Simulation summary

According to r2SCAN, a Pb dopant on a Sn site in stannite-type Cu₂MnSnSe₄ (1/4 substitution) has an average DOS within approximately ±0.4 eV of the Fermi level of 0.211 states/eV per atom, a spin polarization around the Fermi energy of 36.59 %, a cell spin magnetic moment of 19.12 μB and a maximum atom-resolved spin moment of 4.373 μB.
According to r2SCAN+D3(BJ), a neutral O vacancy (next to 1 Sn and 3 Zn) in ordered Mg₀.₅Zn₁.₅SnO₄ (space group Imm2) (28-atom host supercell) has a calculated maximum bandgap in the neighbourhood of the Fermi energy of 1.374 eV and a calculated energy of the lowest unoccupied state relative to the highest occupied state of 1.374 eV.
At the HSE06 level, an Al dopant on a W site in beta-WP₂ (x_Al = 12.5%) shows an average DOS within approximately ±0.4 eV of the Fermi level of 0.136 states/eV per atom.
According to HSE12s, a neutral Sn vacancy in a sheet of Cu2SnCl6 (36-atom cell) has a calculated energy of the lowest unoccupied state relative to the highest occupied state of 1.077 eV, a cell spin magnetic moment of 4 μB and a maximum atom-resolved spin moment of 0.756 μB.